First-principles data

According to HSE06, MoTiSi$_2$C$_4$ in No. 156 (at 8 gigapascals) has a calculated bandgap energy of 0.00 eV.
According to r2SCAN+SOC, AgY$_2$ in No. 140 has a calculated bandgap energy of 0.00 eV.
According to r2SCAN, Sr$_4$P$_3$N in No. 8 has an enthalpy of formation of -0.93 eV/atom.
At the optB88-vdW+SOC level, AlFeCr$_2$ in No. 47 (+2.4% biaxial strain parallel to (001), zero out-of-plane strain) (remark: doubtful) shows a DOS within ~0.2 eV of E$_F$ of 0.875 states/eV per atom, a maximum site-projected spin moment of 1.551 μB and a maximum absolute local orbital moment of 0.035 μB.
According to PBEsol, Ca2Sn3O8 in C2/m (at 15 GPa) has a mean atomic volume of 12.5 Å^3/atom.
According to AM05, ZnW in No. 11 has a calculated bandgap energy of 0.00 eV.
At the PBEsol level, Cu$_2$O (cuprous oxide) in No. 225 shows a calculated bandgap energy of 0.00 eV. As measured, Cu2O (Pn-3m) has a band gap of 2.1 eV (direct).
According to HSE03, Sc$_2$AsSe in No. 12 has a calculated bandgap energy of 0.00 eV.
At the r2SCAN level, Sn$_2$Zr in No. 140 (constrained to the NbSn$_2$ lattice) shows a mean NN distance of 2.905 Å and an average Zr-site bond length (10 nearest neighbors) of 2.928 Å.
According to PBEsol, BiRb$_2$IO$_6$ in No. 225 (remark: doubtful: two programs disagree under PBEsol) has a hole conductivity effective mass (directional harmonic mean) of 1.185 m_e.
According to HSE06, Ti$_2$HfZr$_3$Ge$_2$Si in No. 38 has an enthalpy of formation of -0.85 eV/atom.
According to PBEsol, InGaSb2 in P-4m2 (4 + 4 superlattice) has a mean atomic volume of 31.6 Å^3/atom.
According to r2SCAN, Mo$_2$HfWS$_8$ in No. 187 has a DOS within ~0.4 eV of E$_F$ of 0.102 states/eV per atom.
At the N12 level, Ga$_6$TiMg in No. 123 shows a DOS within ~0.2 eV of E$_F$ of 0.391 states/eV per atom.
According to HISS+SOC, Zn$_2$HgCd$_3$Te$_6$ in No. 156 (at 1 gigapascals) has a calculated lowest direct bandgap of 1.173 eV.
At the PBEsol level, Nb$_2$Ca$_4$S$_9$ in No. 176 shows a frequency of the lowest Γ-point optical mode (negative values denote imaginary frequencies) of -91.62 cm⁻¹, an average high-frequency dielectric constant of 7.062 and a mean long-wavelength refractive index of 2.657.
At the r2SCAN level, AuBaP in No. 109 (remark: without LO-TO splitting) shows an ω$_{max}$(Γ) of 271 cm⁻¹.
According to PBEsol, La$_2$RbCsO$_4$ in No. 187 (-1.5% biaxial strain parallel to (0001)) has a strain-induced change in total energy of 5.513 meV atom⁻¹ and an avg. in-plane stress (+ = tension) of -3.013 GPa.
According to LAK, FePt (iron platinum) in No. 70 has a DOS within ~0.4 eV of E$_F$ of 0.600 states/eV per atom, a spin polarization ratio near the Fermi energy of -60.72 % and a maximum site-projected spin moment of 3.318 μB. In the lab, FePt (CuAuI type, P4/mmm) shows an ordered moment of 2.8 μB (for Fe, 300 K, ordered, moment parallel to c, neutron diffraction).
At the MACE-MPA-0 (machine-learned potential) level, AlPd$_2$ in No. 139 (remark: without LO-TO splitting) shows an ω$_{max}$(Γ) of 255 cm⁻¹.
At the BEEF-vdW level, GaCu$_3$Ca$_2$ in No. 8 shows an enthalpy of formation of -0.25 eV/atom.
According to HSE06, Ir$_2$SrB$_2$N in No. 139 (at 5 gigapascals) has a mean atomic volume of 12.3 Å^3/atom.
At the LDA level, Bi$_4$SnSe$_7$ in No. 164 shows a G$_H$ of 28.57 GPa, an isotropic Young's modulus in the Voigt–Reuss–Hill (VRH) scheme of 71.74 GPa, an elastic constant C$_{11}$ of 96.88 GPa, an elastic constant C$_{12}$ of 27.95 GPa, an elastic constant C$_{13}$ of 33.96 GPa and an elastic constant C$_{33}$ of 62.09 GPa.
At the MACE-MPA-0 (machine-learned potential) level, SnAlMn in No. 107 shows an enthalpy of formation of 0.07 eV/atom.